crystal & system & functional & remark & result \\
\hline
polar orthorhombic (Pca21) ZrO2 with Ce on 6.25% of the cation sites & (111) film at 0% biaxial strain, one quasi-random Zr30Ce2O64 cell, single domain, axis 1 the long one and 3 along the polarization as counted from fluorite & PBEsol & not checked against measurements & elastic constant C11 352 GPa; elastic constant C22 371 GPa; elastic constant C33 360 GPa; elastic constant C23 128 GPa; elastic constant C13 113 GPa; elastic constant C12 144 GPa \\
wurtzite BeO with Zn on 16.7% of the cation sites & stress-free, one quasi-random Be40Zn8O48 cell, single domain & HSE06 & not checked against measurements & elastic constant C11 383 GPa; elastic constant C12 131 GPa; elastic constant C13 107 GPa; elastic constant C33 409 GPa; elastic constant C44 115 GPa \\
Pca2_1 HfO2 with 12.5 cat.% Y clustered on adjacent cation sites and compensating V_O on 3.12% of O sites & stress-free, Hf28Y4O62 cell, single domain, axis 1 the long one and 3 along the polarization as counted from fluorite & PBEsol & not checked against measurements & elastic constant C11 326 GPa; elastic constant C22 388 GPa; elastic constant C33 381 GPa; elastic constant C23 137 GPa; elastic constant C13 103 GPa; elastic constant C12 145 GPa \\
polar o-HfO2 with 12.5% of the cations replaced by Ce & (001) film at 0% biaxial strain, one quasi-random Hf28Ce4O64 cell, single domain, axis 1 the long one and 3 along the polarization as counted from fluorite & LDA & not checked against measurements & elastic constant C11 395 GPa; elastic constant C22 401 GPa; elastic constant C33 392 GPa; elastic constant C23 147 GPa; elastic constant C13 140 GPa; elastic constant C12 166 GPa \\
wurtzite AlN co-doped with B (16.7% of cation sites) and Y (16.7% of cation sites) & stress-free, one quasi-random Al32B8Y8N48 cell, single domain & HSE06 & not checked against measurements & elastic constant C11 253 GPa; elastic constant C12 110 GPa; elastic constant C13 112 GPa; elastic constant C33 283 GPa; elastic constant C44 99 GPa \\
wurtzite AlN with Ca on 4.17% of the cation sites and Ge on 4.17% of the cation sites & stress-free, one quasi-random Al44Ca2Ge2N48 cell, single domain & r2SCAN & not checked against measurements & elastic constant C11 378 GPa; elastic constant C12 134 GPa; elastic constant C13 107 GPa; elastic constant C33 359 GPa; elastic constant C44 113 GPa \\
wurtzite AlN co-doped with Mg (25% of cation sites) and Ta (12.5% of cation sites) & (0001) film at -3% biaxial strain, one quasi-random Al30Mg12Ta6N48 cell, single domain & LDA & not checked against measurements & elastic constant C11 330 GPa; elastic constant C12 161 GPa; elastic constant C13 119 GPa; elastic constant C33 300 GPa; elastic constant C44 71 GPa \\
polar orthorhombic Hf0.5Zr0.5O2 (space group Pca2_1) with 3.12% of the cations replaced by Gd and 3.12% by Ta & stress-free, one quasi-random Hf15Zr15GdTaO64 cell, single domain, axis 1 the long one and 3 along the polarization as counted from fluorite & HSE06 & not checked against measurements & elastic constant C11 350 GPa; elastic constant C22 408 GPa; elastic constant C33 397 GPa; elastic constant C23 131 GPa; elastic constant C13 99 GPa; elastic constant C12 135 GPa \\
wurtzite ZnO co-doped with Li (8.33% of cation sites) and Al (8.33% of cation sites) & stress-free, one quasi-random Zn40Li4Al4O48 cell, single domain & r2SCAN & not checked against measurements & elastic constant C11 197 GPa; elastic constant C12 114 GPa; elastic constant C13 97 GPa; elastic constant C33 192 GPa; elastic constant C44 39 GPa \\
polar orthorhombic HfO2 (space group 29) with cation-site In at 6.25% and compensating O vacancies on 1.56% of the O sublattice & (001) film at 0% biaxial strain, one quasi-random Hf30In2O63 cell, single domain, axis 1 the long one and 3 along the polarization as counted from fluorite & r2SCAN & not checked against measurements & elastic constant C11 372 GPa; elastic constant C22 403 GPa; elastic constant C33 406 GPa; elastic constant C23 134 GPa; elastic constant C13 112 GPa; elastic constant C12 146 GPa \\
polar orthorhombic (Pca21) ZrO2 with Nb on 6.25% of the cation sites and N on 3.12% of the anion sites & stress-free, one quasi-random Zr30Nb2O62N2 cell, single domain, axis 1 the long one and 3 along the polarization as counted from fluorite & LDA & not checked against measurements & elastic constant C11 399 GPa; elastic constant C22 394 GPa; elastic constant C33 381 GPa; elastic constant C23 135 GPa; elastic constant C13 127 GPa; elastic constant C12 161 GPa \\
polar orthorhombic HfO2 (space group 29) with cation-site Cd at 9.38% and compensating O vacancies on 4.69% of the O sublattice & stress-free, one quasi-random Hf29Cd3O61 cell, single domain, axis 1 the long one and 3 along the polarization as counted from fluorite & PBEsol & not checked against measurements & elastic constant C11 338 GPa; elastic constant C22 352 GPa; elastic constant C33 352 GPa; elastic constant C23 127 GPa; elastic constant C13 120 GPa; elastic constant C12 143 GPa \\
layer-doped Pca21 ZrO2 (Y cation fraction 12.5%, adjacent cation planes parallel to the ab plane filled in succession, charge compensated by vacancies on 3.12% of the O sublattice) & stress-free, Zr28Y4O62 cell, single domain, axis 1 the long one and 3 along the polarization as counted from fluorite & r2SCAN & not checked against measurements; the polar phase is strongly distorted & elastic constant C11 311 GPa; elastic constant C22 398 GPa; elastic constant C33 395 GPa; elastic constant C23 131 GPa; elastic constant C13 93 GPa; elastic constant C12 121 GPa \\
w-AlN:Y with Y at 8.33% of cation sites & stress-free, one quasi-random Al44Y4N48 cell, single domain & r2SCAN & not checked against measurements & elastic constant C11 357 GPa; elastic constant C12 139 GPa; elastic constant C13 113 GPa; elastic constant C33 328 GPa; elastic constant C44 110 GPa \\
polar orthorhombic Hf0.5Zr0.5O2 (space group 29) with cation-site Tm at 18.8% and compensating O vacancies on 4.69% of the O sublattice & stress-free, one quasi-random Hf13Zr13Tm6O61 cell, single domain, axis 1 the long one and 3 along the polarization as counted from fluorite & HSE06 & not checked against measurements; the polar phase is strongly distorted & elastic constant C11 344 GPa; elastic constant C22 389 GPa; elastic constant C33 390 GPa; elastic constant C23 132 GPa; elastic constant C13 109 GPa; elastic constant C12 129 GPa \\
polar orthorhombic (Pca21) ZrO2 with Al on 3.12% of the cation sites and F on 1.56% of the anion sites & stress-free, one quasi-random Zr31AlO63F cell, single domain, axis 1 the long one and 3 along the polarization as counted from fluorite & r2SCAN+rVV10 & not checked against measurements & elastic constant C11 352 GPa; elastic constant C22 381 GPa; elastic constant C33 375 GPa; elastic constant C23 126 GPa; elastic constant C13 103 GPa; elastic constant C12 135 GPa \\